When a Si atom (bonded to 4 C at 1.88 to 1.91 Å; 4.5 Å from the defect's centre; 6.8 Å into the 4H-SiC from the interface) at interstitial H (charge +1; 4.8 Å into the 4H-SiC from the interface) in a stack of nitrided SiO₂ film on a 4H-SiC(112̄0) substrate is calculated with HSE06 (remark: one small model of the interface), the ground-state IAO charge of Si is 1.05 e.